Calculated properties

Task: estimate the HSE06 on r2SCAN geometries result for an O atom (bonded to 3 In and 1 Zn; 3.31 Å from the defect) at an O vacancy holding one H (charge +1; as H on metal; the missing O was bonded to 1 In, 1 Ga and 2 Zn; nearest metals Zn at 1.8 Å, Zn at 2.1 Å, In at 2.5 Å, Ga at 2.9 Å and Zn at 3.4 Å) in non-crystalline In–Ga–Zn oxide with [In]:[Ga]:[Zn] = 4:2:3 (remark: such values missed their lab check; a learned potential made the glass; the sign means little, as η is near 1).
Answer: C_Q (e²qQ/h) of ¹⁷O -2.10 MHz

Q: What does HSE06 on r2SCAN geometries give for an O atom (bonded to 3 In and 1 Ga; 3.90 Å from the defect) at interstitial H (charge -1; as H on metal; nearest metals Ga at 1.5 Å, Ga at 3.0 Å, In at 3.0 Å, Ga at 3.1 Å and Ga at 3.2 Å) in amorphous indium gallium oxide with an atomic In:Ga ratio of 3:1 (remark: such values missed their lab check; a learned potential made the glass; usually not the lowest form at this charge)?
A: The C_Q (e²qQ/h) of ¹⁷O is 1.84 MHz.

Q: What does HSE06 on r2SCAN geometries give for an O atom (bonded to 1 In, 2 Ga and 1 Zn; 3.40 Å from the defect) at interstitial H (charge -1; as a hydroxyl; nearest metals Ga at 2.4 Å, Zn at 2.4 Å, Ga at 2.6 Å, In at 2.8 Å and Zn at 2.9 Å) in non-crystalline In–Ga–Zn oxide with [In]:[Ga]:[Zn] = 2:2:1 (remark: such values missed their lab check; a learned potential made the glass; it may ionize in a larger cell; metals trap two of the electrons, and in HSE06 such forms are almost never as stable as charge +1)?
A: The C_Q (e²qQ/h) of ¹⁷O is -3.32 MHz.

Q: What does LAK on r2SCAN geometries give for an O atom (bonded to 2 In and 1 Zn; 3.73 Å from the defect) at interstitial H (charge +1; as a hydroxyl; nearest metals Zn at 2.4 Å, Zn at 2.6 Å, In at 2.7 Å, Ga at 3.0 Å and In at 3.0 Å) in amorphous InGaZnO4 generated with a cooling rate of 270 K/ps (remark: such values missed their lab check; a learned potential made the glass; includes a lasting rearrangement of the glass)?
A: The C_Q (e²qQ/h) of ¹⁷O is 3.35 MHz.

Q: What does HSE06 on r2SCAN geometries give for an O atom (bonded to 3 In and 1 Ga; 3.12 Å from the defect) at interstitial H (charge -1; as a hydroxyl; nearest metals In at 2.4 Å, In at 2.5 Å, Ga at 2.8 Å, In at 2.9 Å and In at 3.0 Å) in amorphous In-Ga oxide (In:Ga = 1:1) (remark: such values missed their lab check; a learned potential made the glass; it may ionize in a larger cell; metals trap two of the electrons, and in HSE06 such forms are almost never as stable as charge +1; includes a lasting rearrangement of the glass)?
A: The C_Q (e²qQ/h) of ¹⁷O is 2.44 MHz.

Task: estimate the HSE06 on r2SCAN geometries result for an O atom (bonded to 2 In, 1 Ga and 1 Zn; 2.60 Å from the defect) at an O vacancy (charge +2; the missing O was bonded to 1 In, 1 Ga and 1 Zn; nearest metals Ga at 2.1 Å, Zn at 2.1 Å, In at 2.3 Å, In at 3.7 Å and In at 3.8 Å) in amorphous In-Ga-Zn oxide (In:Ga:Zn = 2:1:1) (remark: such values missed their lab check; a learned potential made the glass).
Answer: C_Q (e²qQ/h) of ¹⁷O 3.82 MHz

Task: estimate the r²SCAN result for an O atom (bonded to 1 In and 2 Ga at 1.84 to 2.07 Å) (the lower in coupling of 2 such) in amorphous indium gallium oxide with an atomic In:Ga ratio of 1:5 (sample 1, generated by quenching, no defect introduced) (remark: such values missed their lab check; a learned potential made the glass).
Answer: C_Q (e²qQ/h) of ¹⁷O 4.77 MHz and quadrupolar asymmetry parameter ηQ 0.31

Q: What does r²SCAN give for an O atom (bonded to 2 In and 2 Ga at 1.93 to 2.30 Å) in non-crystalline In–Ga–Zn oxide with [In]:[Ga]:[Zn] = 3:1:1 (sample 3, generated by quenching, no defect introduced) (remark: such values missed their lab check; a learned potential made the glass)?
A: The C_Q (e²qQ/h) of ¹⁷O is -2.13 MHz and the quadrupolar asymmetry parameter ηQ is 0.34.

Task: estimate the r2SCAN with semicore states result for an O atom (bonded to 3 Ga at 1.82 to 2.11 Å) in non-crystalline In–Ga–Zn oxide with [In]:[Ga]:[Zn] = 1:4:1 (sample 2, generated by quenching, no defect introduced) (remark: such values missed their lab check; a learned potential made the glass).
Answer: C_Q (e²qQ/h) of ¹⁷O 6.01 MHz

Task: estimate the r²SCAN result for an O atom (bonded to 2 In and 2 Zn; 3.21 Å from the defect) at interstitial H (charge +1; as a hydroxyl; nearest metals Zn at 2.6 Å, Ga at 2.7 Å, Zn at 2.8 Å, Zn at 2.8 Å and In at 2.9 Å) in non-crystalline In–Ga–Zn oxide with [In]:[Ga]:[Zn] = 5:1:6 (remark: such values missed their lab check; a learned potential made the glass).
Answer: C_Q (e²qQ/h) of ¹⁷O 3.10 MHz and quadrupolar asymmetry parameter ηQ 0.82

Q: What does HSE06 on r2SCAN geometries give for an O atom (bonded to 2 Ga and 1 Zn; 2.91 Å from the defect) at interstitial H (charge -1; as H on metal; nearest metals Zn at 1.7 Å, Zn at 1.7 Å, Zn at 2.4 Å, Zn at 3.1 Å and In at 3.1 Å) in non-crystalline In–Ga–Zn oxide with [In]:[Ga]:[Zn] = 1:3:2 (remark: such values missed their lab check; a learned potential made the glass; usually not the lowest form at this charge)?
A: The C_Q (e²qQ/h) of ¹⁷O is 5.47 MHz.

Q: What does LAK on r2SCAN geometries give for an O atom (bonded to 3 Zn; to 4 Zn without the defect; 4.00 Å from the defect) at an O vacancy (charge 0; the missing O was bonded to 4 Zn; nearest metals Zn at 1.5 Å, Zn at 1.6 Å, Zn at 2.3 Å, Zn at 2.4 Å and Zn at 3.6 Å) in amorphous gallium zinc oxide with an atomic Ga:Zn ratio of 1:5 (remark: such values missed their lab check; a learned potential made the glass; the sign means little, as η is near 1)?
A: The C_Q (e²qQ/h) of ¹⁷O is -2.49 MHz.

Q: What does LAK on r2SCAN geometries give for an O atom (bonded to 3 In and 1 Zn; 3.80 Å from the defect) at an O vacancy holding one H (charge +1; as H on metal; the missing O was bonded to 2 In, 1 Ga and 1 Zn; nearest metals Zn at 2.0 Å, In at 2.1 Å, Ga at 2.3 Å, In at 2.5 Å and Zn at 3.2 Å) in amorphous In-Ga-Zn oxide (In:Ga:Zn = 3:1:2) (remark: such values missed their lab check; a learned potential made the glass)?
A: The C_Q (e²qQ/h) of ¹⁷O is 1.67 MHz.

Task: estimate the HSE06 on r2SCAN geometries result for an O atom (bonded to 3 In; 3.94 Å from the defect) at interstitial H (charge +1; as a hydroxyl; nearest metals Zn at 2.2 Å, In at 2.5 Å, In at 2.6 Å, In at 2.7 Å and In at 2.9 Å) in non-crystalline In–Ga–Zn oxide with [In]:[Ga]:[Zn] = 10:1:1 (remark: such values missed their lab check; a learned potential made the glass).
Answer: C_Q (e²qQ/h) of ¹⁷O -3.07 MHz

Q: What does HSE06 on r2SCAN geometries give for an O atom (bonded to 2 In and 2 Zn; 2.90 Å from the defect) at an O vacancy (charge 0; the missing O was bonded to 3 In; nearest metals In at 1.8 Å, In at 1.9 Å, In at 2.7 Å, Zn at 3.0 Å and Zn at 3.3 Å) in amorphous In-Zn oxide (In:Zn = 1:1) (remark: such values missed their lab check; a learned potential made the glass)?
A: The C_Q (e²qQ/h) of ¹⁷O is 2.41 MHz.

Q: What does r2SCAN with semicore states give for an O atom (bonded to 3 In and 1 Ga at 2.04 to 2.22 Å) in non-crystalline In–Ga–Zn oxide with [In]:[Ga]:[Zn] = 1:2:1 (sample 4, generated by quenching, no defect introduced) (remark: such values missed their lab check; a learned potential made the glass)?
A: The C_Q (e²qQ/h) of ¹⁷O is 1.42 MHz.

Task: estimate the HSE06 on r2SCAN geometries result for an O atom (bonded to 3 In and 1 Zn at 1.93 to 2.33 Å) in amorphous indium zinc oxide with an atomic In:Zn ratio of 1:3 (sample 3, generated by quenching, no defect introduced) (remark: such values missed their lab check; a learned potential made the glass; the sign means little, as η is near 1).
Answer: C_Q (e²qQ/h) of ¹⁷O 3.60 MHz

Task: estimate the HSE06 on r2SCAN geometries result for an O atom (bonded to 3 In; 3.87 Å from the defect) at interstitial H (charge +1; as a hydroxyl; nearest metals Ga at 2.3 Å, Zn at 2.4 Å, Ga at 2.7 Å, Zn at 2.9 Å and Ga at 3.6 Å) in non-crystalline In–Ga–Zn oxide with [In]:[Ga]:[Zn] = 1:1:2 (remark: such values missed their lab check; a learned potential made the glass).
Answer: C_Q (e²qQ/h) of ¹⁷O 5.42 MHz

Task: estimate the LAK on r2SCAN geometries result for an O atom (bonded to 2 In and 1 Ga at 1.80 to 2.09 Å) in amorphous indium gallium oxide with an atomic In:Ga ratio of 1:2 (sample 2, generated by quenching, no defect introduced) (remark: such values missed their lab check; a learned potential made the glass; the sign means little, as η is near 1).
Answer: C_Q (e²qQ/h) of ¹⁷O -4.24 MHz

Task: estimate the LAK on r2SCAN geometries result for an O atom (bonded to 3 In and 1 Ga at 1.84 to 2.48 Å) in non-crystalline In–Ga–Zn oxide with [In]:[Ga]:[Zn] = 4:1:1 (sample 3, generated by quenching, no defect introduced) (remark: such values missed their lab check; a learned potential made the glass; the sign means little, as η is near 1).
Answer: C_Q (e²qQ/h) of ¹⁷O -2.95 MHz

Task: estimate the HSE06 on r2SCAN geometries result for an O atom (bonded to 4 Zn; 3.17 Å from the defect) at an O vacancy holding two H (charge +2; as one H on metal and a hydroxyl; the missing O was bonded to 4 Zn; nearest metals Zn at 2.0 Å, Zn at 2.3 Å, Zn at 2.3 Å, Zn at 2.3 Å and Zn at 3.5 Å) in non-crystalline In–Ga–Zn oxide with [In]:[Ga]:[Zn] = 1:1:4 (remark: such values missed their lab check; a learned potential made the glass).
Answer: C_Q (e²qQ/h) of ¹⁷O -3.16 MHz